Formula & System & Theory & Remark & O 1s XPS peak shift towards higher binding energy from the average position inside the amorphous SiO$_2$ [eV] \\
\hline
atomistic model 2 of SiO$_2$ on the basal planes of 4H-SiC & O atom (bonded to 2 Si at 1.60 to 1.64 Å with an angle of 129°; 0.8 Å into the amorphous SiO2 from the interface at the Si face (0001) of 4H-SiC) in a stack & r2SCAN ΔSCF on HSE06 geometries & atoms' shifts narrowly missed their lab check; one small model of the interface & -0.82 \\